Computed values

DFT-PBEsol run on La2CdGe3 in Pnma finished: bulk modulus B0 = 70 GPa
DFT-r2SCAN run on rock-salt ScC, spin-orbit: if heavy finished: phonon-limited resistivity at 300 K along the most conductive direction (r2SCAN, with any spin-orbit correction) = 11.18 μΩ·cm, r2SCAN electrical resistivity anisotropy ratio (max/min, including any SOC correction) = 1.00, ρph(77 K) from Ziman's resistivity formula = 0.41 μΩ·cm, phonon-limited TCR at 300 K (r2SCAN, including any SOC correction) = 0.478 % per K, electron transport relaxation time τtr at 300 K (Drude model, r2SCAN, incl. any SOC correction) = 8.5 fs, Drude plasma frequency from r2SCAN, SOC-corrected where applicable = 7.19 eV
Meep, on r²SCAN+rVV10 run on cubic HgTe in F-43m finished: wire-grid ER (365 nm) = 17.6 dB, WGP transmittance T at λ = 365 nm = 69 %
DFT-r2SCAN run on YCoNi in Imma finished: largest site-resolved magnetic moment = 1.56 Bohr magnetons, Js = 0.00 T, Fermi-level spin polarization magnitude = 0.00 %, energy change from FM to the most stable non-FM ordering = -13 meV per magnetic atom
DFT-r2SCAN run on δ′-Ti2N finished: magnetic moment per atom = 0.00 μB/atom
DFT-r2SCAN run on MnCoB3 in Cmcm finished: magnetic moment per atom = 0.00 μB/atom
DD-r²SCANH with spin-orbit coupling run on pyroxene-type BiGaO3 finished: calculated band gap = 3.61 eV
r²SCAN+U run on SrCuCdF7 in P2_1/c finished: magnetic moment per atom = 0.00 μB/atom
DFT-r2SCAN run on Pr3Mg4Tl4 in Immm finished: average volume per atom = 26.6 Å³ per atom
DFT-r2SCAN run on Y3InS6 in Cmc2_1 finished: theoretical density = 4.03 g/cc, decomposition energy (negative if stable) = 13 meV per atom, cohesive energy per atom = 5.23 eV per atom
PBEsol, with independent particles run on Cu3Au7 in P4/mmm, gap: HSE06, wavelength: 205, period: 100, width: 30, height: 150 finished: n_film(205 nm) = 1.64, imaginary part of the film's refractive index at 205 nm = 1.48
r²SCAN+U run on Li4Mn2Ti3V3O16 in P1 finished: bulk modulus B0 = 122 GPa
r²SCAN's bands fitted to HSE06's (with spin-orbit coupling) run on LuCuO3 in Pnma finished: E_CBM − E_VBM of the bands used (HSE06+SOC) = 1.69 eV
DFT-r2SCAN run on WPt5P in P4/mmm finished: formation energy = -0.22 eV per atom
DFT-PBEsol run on LaRuSi3 in I4mm finished: theoretical density = 6.08 g/cc, decomposition energy (negative if stable) = -14 meV per atom, DOS(EF) = 0.38 per eV per atom
Boltzmann equation in the hybrid HSE06 run on Hf2InN in P63/mmc (remark: without scattering by electrons; metallic, and in good metals electrons carry most of the heat; the lattice part leaves out scattering by electrons, so may be too high) finished: r²SCAN Wiedemann-Franz electronic thermal conductivity κel at 300 K = 31.00 W/m-K, κph anisotropy ratio (max/min, 300 K, HSE06-BTE) = 2.06, lowest principal lattice thermal conductivity (LTC) at 300 K from an HSE06 phonon BTE calculation = 12.15 W/m-K, directionally averaged HSE06 κL at 300 K = 20.7 W/m-K
DFT-r2SCAN run on Nd3Cu4Sn2Ge2 in Immm finished: phonon-limited resistivity along the most conductive direction at 300 K = 13.64 μΩ·cm
DFT-r2SCAN run on PaPt3 in P6_3/mmc, (10-13) facet finished: surface energy σ = 1.65 J m-2
DFT-r2SCAN run on YAg4Al2 in I4/mmm finished: theoretical density = 7.46 g/cc, decomposition energy (negative if stable) = 39 meV per atom, cohesive energy per atom = 3.51 eV per atom, DOS(EF) = 0.38 per eV per atom
an optimally tuned hybrid (PBE-based, with a spin-orbit correction) run on Sr(N3)2 in Fddd finished: calculated lowest direct band gap minus fundamental band gap from the optimally tuned hybrid = 0.04 eV
DFT-r2SCAN run on NbCo2B in P2_1/c finished: largest site-resolved magnetic moment = 1.28 Bohr magnetons, Js = 0.00 T, Fermi-level spin polarization magnitude = 0.00 %, energy change from FM to the most stable non-FM ordering = -27 meV per magnetic atom
r²SCAN, from the Fermi surface run on Cu2Te3 in C2/m finished: direction-averaged plasma frequency = 4.03 eV
Boltzmann equation in the hybrid HSE06 run on Sc6IrO12 in R-3, temperature: 300 finished: average fractional linewidth Γ/ω at T = 300 K from the HSE06 phonon BTE = 2.37 %, wave-like tunneling fraction of κL at 300 K from the Boltzmann transport equation with HSE06 = 11.96 %
DFT-r2SCAN run on V2F7 in Pbcn finished: modulus of elasticity in shear = 23 GPa, Young's modulus = 53 GPa